First-principles data

[r2SCAN meta-GGA] Zr₃In (I4/mmm, tetragonal), neutral In antisite on the Zr site (site 1 of 2), cell size N_atoms = 36: average displacement of first-nearest-neighbor atoms away from the defect site = 0.008 angstrom, largest displacement of a host atom = 0.064 angstrom
[DFT (PBEsol)] Au₄In₃Sn₃Sb₂ (Cm, monoclinic), neutral Sb vacancy (site 2 of 2), cell size N_atoms = 36: average displacement of first-nearest-neighbor atoms away from the defect site = 0.113 angstrom, largest displacement of a host atom = 0.278 angstrom
[r2SCAN meta-GGA] Ag₂P₂O₇ (C2/m, monoclinic), neutral O vacancy (site 3 of 3), cell size N_atoms = 33: average displacement of first-nearest-neighbor atoms away from the defect site = -0.426 angstrom, largest displacement of a host atom = 1.258 angstrom
[r2SCAN meta-GGA] Mg₃Cu₂Zn₂P₄ (P3̄m1, trigonal), neutral Zn vacancy, cell size N_atoms = 33: average displacement of first-nearest-neighbor atoms away from the defect site = -0.067 angstrom, largest displacement of a host atom = 0.730 angstrom
[r2SCAN meta-GGA] Nb₁₃Au₃ (Pmmm, orthorhombic), neutral Au antisite on the Nb site (site 3 of 6), cell size N_atoms = 32: average displacement of first-nearest-neighbor atoms away from the defect site = 0.008 angstrom, largest displacement of a host atom = 0.090 angstrom
[r2SCAN meta-GGA] Mg2Zn3S4Se (Cm), neutral Zn vacancy (next to 4 S), 30-atom cell: average displacement of first-nearest-neighbor atoms away from the defect site = 0.047 angstrom, largest displacement of a host atom = 0.088 angstrom
[HSE06 hybrid DFT] YAM (Y₄Al₂O₉), neutral Al vacancy (site 2 of 2), cell size N_atoms = 60: average displacement of first-nearest-neighbor atoms away from the defect site = 0.038 angstrom, largest displacement of a host atom = 0.505 angstrom
[r2SCAN meta-GGA] Ti₂RuAl₃ (P6₃/mmc, hexagonal), neutral Al vacancy, cell size N_atoms = 36: average displacement of first-nearest-neighbor atoms away from the defect site = -0.045 angstrom, largest displacement of a host atom = 0.276 angstrom
[HSE06 hybrid DFT] Sr₄Zr₄O₁₁ (P1, triclinic), neutral Zr vacancy (site 3 of 4), cell size N_atoms = 38: average displacement of first-nearest-neighbor atoms away from the defect site = 0.524 angstrom, largest displacement of a host atom = 2.751 angstrom
[HSE06 hybrid DFT] Cd₃Zn₃S₄Te₂ (Cm, monoclinic), neutral Zn vacancy (site 1 of 3), cell size N_atoms = 36: average displacement of first-nearest-neighbor atoms away from the defect site = -0.119 angstrom, largest displacement of a host atom = 0.604 angstrom
[r2SCAN meta-GGA] Pd₃Au₇ (C2/m, monoclinic), neutral Au antisite on the Pd site (next to 10 Au and 2 Pd), cell size N_atoms = 30: average displacement of first-nearest-neighbor atoms away from the defect site = 0.018 angstrom, largest displacement of a host atom = 0.040 angstrom
[r2SCAN meta-GGA] SrRh₄P₃ (P4/mmm, tetragonal), neutral Rh vacancy, cell size N_atoms = 32: average displacement of first-nearest-neighbor atoms away from the defect site = -0.056 angstrom, largest displacement of a host atom = 0.110 angstrom